Computed values

When HfSSe on HfSeS is calculated with r2SCAN+rVV10 with HSE06 band edges, the conduction band offset ΔE_c (positive if lower in HfSeS) is -0.0633 eV.

We ran r2SCAN+rVV10 with HSE06 band edges on a bilayer with MoO3 on top of SiH (remark: unreliable, as it has next to no gap) and found that its conduction band offset ΔE_c (positive if lower in SiH) is -2.27 eV.

When a bilayer with In2Se3-oct on top of SnSe2 is calculated with r2SCAN+rVV10 with HSE06 band edges, the conduction band offset ΔE_c (positive if lower in SnSe2) is -0.323 eV.

We ran r2SCAN+rVV10 with HSE06 band edges on a bilayer with ZrS2 on top of MoTe2 (remark: unreliable, as it has next to no gap) and found that its conduction band offset ΔE_c (positive if lower in MoTe2) is -1.12 eV.